First-principles data

gas-phase reaction HfCp2H2 → HfCp2H + H by CCSD(T)//PBE0-D3(BJ) (remark: not checked against measurements) -> bond dissociation enthalpy at 298 K 311.3 kJ/mol